Computed values

A Zn atom (bonded to 4 O; 3.20 Å from the defect) at an O vacancy holding one H (charge -1; as H on metal; the missing O was bonded to 5 Zn; nearest metals Zn at 2.0 Å, Zn at 2.0 Å, Zn at 2.2 Å, Zn at 2.4 Å and Zn at 2.5 Å) in a-Ga-Zn-O (cation ratio Ga:Zn = 1:5) was studied in DFT (r2SCAN) (remark: not checked against measurements; a learned potential made the glass; it may ionize in a larger cell; metals trap two of the electrons, and in HSE06 such forms are almost never as stable as charge +1; without the cell's charged background, about 0.2 eV higher per unit of positive charge; with the core hole its sign may differ), where its initial-state Zn 1s core-level binding energy shift relative to the Zn average in the defect-free film equals -0.13 eV and its initial-state zinc 1s core-electron binding energy minus that of the same atom without the defect equals 0.00 eV.

Within HSE06 ΔSCF, an In atom (bonded to 5 O at 2.07 to 2.19 Å; 2.7 Å from the defect's centre; 6.1 Å into the amorphous InGaZnO4 from the interface) at an O vacancy with added 2 H (charge +4; 6.3 Å into the amorphous InGaZnO4 from the interface) in a stack of amorphous InGaZnO<sub>4</sub> with an amorphous Al<sub>2</sub>O<sub>3</sub> overlayer (remark: atoms' shifts narrowly missed their lab check; one small model of the interface; includes a wider rearrangement of the stack; an unsure alignment; the passivant doesn't stay bonded at the defect) is found to have a ΔE<sub>B</sub>(In 3d) referenced to the average line position inside the a-InGaZnO<sub>4</sub> layer without the defect of 0.79 eV.

grain boundary diffusion of Cl in bcc W along the Σ5(310)[001] symmetric tilt boundary was studied in DFT (r2SCAN) (remark: this method missed its lab check), where its activation energy for diffusion along [001] (including any defect formation energy) equals 1.33 eV, its activation energy for diffusion along [1-30] (including any defect formation energy) equals 1.33 eV, its activation energy difference relative to bulk diffusion, along the easiest direction equals -2.65 eV and its effective boundary activation energy with segregation, Q<sub>gb</sub> + E<sub>seg</sub>, minus the bulk activation energy (lowest-Q direction) equals -4.83 eV.

A pair made of a vacant silicon site and a hydrogen interstitial defect (Va<sub>Si</sub>–H<sub>i</sub>) in zincblende Si<sub>0.5</sub>Ge<sub>0.5</sub> (ordered alloy, total magnetic moment 2 μB for q = -1 and 1 μB for q = -2) was studied in r2SCAN + one-dimensional multiphonon theory with HSE06 coupling (remark: the spin is unsure; such values missed their lab check badly, and real capture can be far faster), where its direct multiphonon electron capture cross-section at 300 K, charge state -1 equals 2.1e-16 cm².

Within TASK on r2SCAN geometries, BP (F-43m) with Si replacing 1.56% of the B atoms (6.7×10²⁰ cm⁻³) (non-SOC calculation, ordered array of neutral impurities, host at its undoped r2SCAN lattice constants) (remark: the same calculation in HSE06 missed its lab check) is found to have a height of the Fermi level above the valence band top of 1.626 eV, an optical m* for n-type carriers of 0.356 m0 and an unscreened plasma energy ħω_p of 1.61 eV.

The ligand transfer F* + In(CH3)3 → CH3* + InF(CH3)2, which hands CH3 to a top Hf atom (originally bonded to 5 F and 3 O) on fluorinated monoclinic HfO<sub>2</sub>(-111) surface at a F coverage of 18.3 nm⁻² (1.31 nm^2 surface supercell) was studied in RPBE//r2SCAN+rVV10 (remark: not checked against measurements; the starting site has a lower form; the surface is metastable, as it has a lower form), where its energy of the most strongly bound state found relative to the separated reactants equals 0.11 eV and its ΔE<sub>r</sub> from the lowest-energy bound state found to the separated products equals 1.01 eV.

TaSi<sub>2</sub> (P6<sub>2</sub>22, hexagonal) (C40 crystal, shear plane (0001), shear direction [-12-10], cell otherwise free to relax) was studied in DFT (r2SCAN), where its Si–Si distance for the most elongated Si–Si neighbor pair under 0% shear strain equals 2.547 Å, its Si–Si distance for the most elongated Si–Si neighbor pair under 1.4% shear strain equals 2.557 Å, its Si–Si distance for the most elongated Si–Si neighbor pair under 3.5% shear strain equals 2.573 Å, its Si–Si distance for the most elongated Si–Si neighbor pair under 7% shear strain equals 2.605 Å, its Si–Si distance for the most elongated Si–Si neighbor pair under 10.5% shear strain equals 2.644 Å and its Si–Si distance for the most elongated Si–Si neighbor pair under 14% shear strain equals 2.690 Å.

the aqueous etch step in which F⁻ breaks the Ge-O bond of Ge(OH)<sub>3</sub>-OH (with 3 extra explicit water molecules and 1 M etchant, via an associative route) was studied in ωB97M-V/C-PCM//B3LYP-D4 (remark: this method missed its lab check), where its log10 of the Eyring rate constant per bond (s⁻¹) at 25 °C and 1 M etchant equals 2.6.